Simulation summary

Compound; Space group; Case; Theory; Remark; Result
MoSi2; I4/mmm; randomly placed interstitial N atoms, 5.8 per 100 lattice sites, atoms at rest, averaged over directions; r2SCAN + Kubo-Greenwood on PBEsol geometries; "not checked against measurements; the extrapolation to zero broadening is over 20% unsure; the cells have too few levels near the Fermi level for a sure extrapolation; the true value may be far higher, owing to localization; the host has few or slow carriers, so it may be off severalfold"; "residual resistivity 480 μΩ cm; residual resistivity per defect concentration 82 μΩ cm per % of sites"
a-InGaZnO4 (cooling rate 3 K/ps); -; "In atom (bonded to 5 O; to 6 O without the defect; 3.53 Å from the defect) at interstitial H (charge +1; as a hydroxyl; nearest metals Zn at 2.5 Å, In at 2.6 Å, Ga at 2.9 Å, Zn at 2.9 Å and Zn at 3.1 Å)"; r2SCAN; "such values missed their lab check, which had only other elements; a learned potential made the glass; includes a lasting rearrangement of the glass"; "quadrupole coupling C_Q of ¹¹⁵In 346 MHz; field-gradient asymmetry η 0.22"
gas-phase dissociative attachment (e + S(OH) → OH + S⁻); -; -; PBE0-D3(BJ)//ωB97X-D3(BJ); not checked against measurements; thermochemical threshold energy at 0 K 1.24 eV
CH3O adlayer on the Si-terminated Mo5Si3(110) surface; -; 1.01 nm² surface supercell; rev-vdW-DF2; not checked against measurements; "mean formation energy per adsorbate (1.0 per nm², against CH4(g), H2O(g) and H2(g)) -0.10 eV; mean formation energy per adsorbate (2.0 per nm², against CH4(g), H2O(g) and H2(g)) -0.07 eV; mean formation energy per adsorbate (3.0 per nm², against CH4(g), H2O(g) and H2(g)) -0.05 eV; mean formation energy per adsorbate (6.0 per nm², against CH4(g), H2O(g) and H2(g)) 0.10 eV; mean formation energy per adsorbate (8.0 per nm², against CH4(g), H2O(g) and H2(g)) 0.20 eV; mean formation energy per adsorbate (9.0 per nm², against CH4(g), H2O(g) and H2(g)) 0.30 eV"
a-In–Ga–Zn–O with cation ratio In:Ga:Zn = 3:1:2; -; O atom (bonded to 1 In, 2 Ga and 1 Zn at 1.82 to 2.26 Å), non-defective cell, melt-quench realization 2; LAK on r2SCAN geometries; "such values missed their lab check; a learned potential made the glass"; quadrupole coupling C_Q of ¹⁷O -2.91 MHz
clean (0001) surface of ruthenium; -; "F atom (bonded to 3 Ru of the surface; one of 2 alike) of the adsorbed product of the step WF5* → WF4* + F* (earlier: WF6 dissociates at its bond to F), coverage 0.99 × 10¹⁴ cm⁻²"; RPBE ΔSCF on r2SCAN+rVV10 geometries; "its lab check passed, but had no case like this; the product may have lower forms"; core-level F 1s binding energy (from the Fermi level, calibrated to one measured line) 683.16 eV
a-In–Ga–Zn–O with cation ratio In:Ga:Zn = 5:1:3; -; metal atom (of those within 4 Å) whose 1s level changes most at interstitial H (charge +1); r2SCAN ΔSCF; "not checked against measurements; a learned potential made the glass; without the cell's charged background, about 0.2 eV higher per unit of positive charge; some sites aren't minima in HSE06; some sites include a lasting rearrangement of the glass"; "core-level Zn 2p binding-energy shift (relative to its element's mean in the defect-free film, mean over 6 sites where that is Zn) 0.11 eV; core-level Zn 2p binding-energy shift (relative to its element's mean in the defect-free film, lowest of 6 sites where that is Zn) -0.19 eV; core-level Zn 2p binding-energy shift (relative to its element's mean in the defect-free film, highest of 6 sites where that is Zn) 0.29 eV"
a-In–Ga–Zn–O with cation ratio In:Ga:Zn = 1:2:1; -; O atom (bonded to 1 In, 1 Ga and 2 Zn at 1.94 to 2.35 Å), non-defective cell, melt-quench realization 1; r2SCAN; "such values missed their lab check; a learned potential made the glass"; "quadrupole coupling C_Q of ¹⁷O -2.48 MHz; field-gradient asymmetry η 0.81"
HF-induced Ge-Ge cleavage of the SiGe model cluster Ge(SiH3)2(OH)-GeH3 in water; -; 3 extra explicit H2O, [etchant] = 1 M, direct route, no adduct; r2SCAN-D4/SMD//B3LYP-D4; "this method missed its lab check; the change with temperature is unreliable; ωB97M-V's barriers for Ge and SiGe are far above those from measured etch rates"; log10 of the Eyring rate per bond in s⁻¹ (80 °C, 1 mol/L of etchant) -8.1
interstitial N at the coincidence interface of RuAl(110) with N-terminated TiN(111); -; most stable site, solute coverage 1 atom per 1.64 nm², 13:21 coincidence cell, 11.3° rotation, TiN strained 1.7% and -1.2%; r2SCAN; an idealized interface, with no sites tried inside the TiN; "shortest N-Al distance from the solute 1.86 Å; shortest N-Ru distance from the solute 2.06 Å; Bader charge of the N solute -1.73 e; Hirshfeld magnetic moment of the N solute 0.00 μB; Voronoi volume of the N solute 8.4 Å³"
gaseous NbI; -; name: niobium monoiodide; B2GP-PLYP-D3(BJ)//ωB97X-D3(BJ); "not checked against measurements; a ground state's spin is unsure"; adiabatic electron affinity 1.18 eV
gas-phase reaction Hf(NEtMe)(OMe)3 → HfH(OMe)3 + MeN=CHMe; -; -; transition-state theory on ωB97M(2)//PBE0-D3(BJ); "not checked against measurements; the saddle lies below the separated products"; "log10 of the high-pressure rate constant in s⁻¹ (200 °C) -6.2; log10 of the high-pressure rate constant in s⁻¹ (300 °C) -2.9; log10 of the high-pressure rate constant in s⁻¹ (400 °C) -0.6"
anatase TiO2; I41/amd; N on O's site, charge 0, spin 1/2, about C2v symmetry, nucleus: Ti with 5 O at 1.92 to 2.00 Å and 1 N at 1.98 Å, 1.98 Å from the atom with the most spin, mean of 2 alike; HSE06; this charge is never the stable one; "principal ⁴⁷Ti hyperfine value (smallest in size) 3.77 MHz; principal ⁴⁷Ti hyperfine value (middle in size) 4.02 MHz; principal ⁴⁷Ti hyperfine value (largest in size) 4.54 MHz; core-polarization part of the isotropic ⁴⁷Ti hyperfine coupling -1.38 MHz"
180° ferroelectric domain wall lying in the (10-10) plane of wurtzite MgSe; -; zigzag inversion domain boundary of IDB* type, (0001) biaxial strain of +3%; r2SCAN+rVV10; "not checked against measurements; small changes of the gap are unreliable"; "calculated band gap (of a single domain, on the supercell's k-mesh) 2.96 eV; calculated band gap (with the walls, on the supercell's k-mesh) 2.93 eV; valence band edge relative to a single domain's 0.03 eV; conduction band edge relative to a single domain's 0.00 eV"
nickel monoaluminide; Pm-3m; antisite mixing between the sublattices, long-range order parameter S = 0.51, with 1 fully ordered and 0 fully disordered, static lattice, directionally averaged; LDA + Kubo-Greenwood on PBEsol geometries; "not checked against measurements; a cell changed shape, which a film might not allow"; residual resistivity 68.3 μΩ cm
V_O in a monoclinic-HfO2(001) stack between TaN(001) electrodes; -; monoclinic HfO2 region, 7.6 Å away from the last atomic plane of the electrode at interface 1, bonded to 3×Hf, 7.5×10¹³ cm⁻²; r2SCAN; "one site in one model; not checked against measurements"; "formation energy at the electrode's Fermi level (against O2 molecules) 6.79 eV; scavenging energy to move this site's O into the electrode (negative if favourable) (between the electrode's inner atoms) 4.49 eV; scavenging energy to move this site's O into the electrode (negative if favourable) (in a vacancy of N that the electrode already has) 4.08 eV; energy to move this site's O to the nearer interface (negative if favourable) 0.43 eV"
HfN; Fm-3m; Ru on N's site, rich limits set by the pure elements or spontaneous vacancies, ignoring other compounds; RPBE on r2SCAN geometries; not checked against measurements; "solution energy (Hf-rich, Ru from bulk Ru) 3.95 eV; solution energy (N-rich, Ru from bulk Ru) 4.72 eV"
rutile phase of TiO2; -; film orientation: (001), imposed fraction of misfit to SnO2: 50%, space group: I-4, axes: ideal rutile with a ≤ b; r2SCAN+rVV10; "this method missed its lab check; its symmetry isn't settled; r2SCAN+rVV10 missed a lab check of how strain shifts anatase's soft mode; undoped rutile TiO2 comes out much too soft"; "soft-mode frequency along a 105 cm-1; soft-mode frequency along b 105 cm-1; soft-mode frequency along c 121 cm-1; soft-mode share of the ionic permittivity along a 0.35; soft-mode share of the ionic permittivity along b 0.35; soft-mode share of the ionic permittivity along c 0.98"
gas-phase reaction AsH2(NEtMe) → AsH3 + MeN=CHMe; -; -; ωB97M-V//PBE0-D3(BJ); not checked against measurements; "reaction enthalpy at 298 K 39.9 kJ/mol; Gibbs energy of reaction at 298 K and 1 bar -7 kJ/mol; Gibbs energy of reaction at 500 K and 1 bar -39 kJ/mol; Gibbs energy of reaction at 700 K and 1 bar -71 kJ/mol"
wurtzite ZnO with Na on 4.17% of the cation sites and Sc on 4.17% of the cation sites; -; stress-free, one quasi-random Zn44Na2Sc2O48 cell; r2SCAN; the same calculation in r2SCAN+rVV10 missed its lab check; "optical permittivity perpendicular to c 4.16; optical permittivity along c 4.23"
hydroxylated α-Al2O3(0001) surface (15.3 bridging OH nm⁻²); -; "reaction O-AlMe2* + O3 → O-AlMe(CH2-OOOH)* (oxidant's insertion; following O-H* + AlMe3 → O-AlMe2* + CH4; the grafted Al is bonded to one O and one OH of the surface), surface cell area 1.37 nm²"; RPBE//r2SCAN+rVV10; "not checked against measurements; other bonds change too"; reaction energy (from the separated reactants to the product) -1.56 eV
non-crystalline SiO2 with 4.1 surface OH groups per square nanometer; -; reaction O-H* + BuCCH → O-(BuCCH·H)* (BuCCH = 1-hexyne), at a gas pressure of 10 Pa, in a 1.45 nm² simulation cell; transition-state theory on ωB97M-V//r2SCAN+rVV10; "r2SCAN+rVV10 missed its lab check on sticking probabilities; one patch of a glass that a learned potential made; the slab has a lower form"; "log10 of the net rate per site in s⁻¹, ignoring competing reactions (150 °C) -11.4; log10 of the net rate per site in s⁻¹, ignoring competing reactions (250 °C) -9.5; log10 of the net rate per site in s⁻¹, ignoring competing reactions (350 °C) -8.2; log10 of the net rate per site in s⁻¹, ignoring competing reactions (450 °C) -7.3"
dissociative electron capture by HfO(OH) in the gas phase giving HfO + OH⁻; -; -; CCSD(T)//ωB97X-D3(BJ); not checked against measurements; thermochemical threshold energy at 0 K 2.81 eV
hydroxylated wurtzite ZnO(0001) slab carrying 5.6 bridging OH groups per square nanometer; -; "band of the bend of OH bonded to three Zn (the higher in wavenumber of 2 such; 9 modes per cell), 1.1 nm² supercell"; PBEsol; "not checked against measurements; the slab has an unscreened polarization field; rough, from few k-points"; infrared intensity (per cell, summed over both in-plane directions) 340 km/mol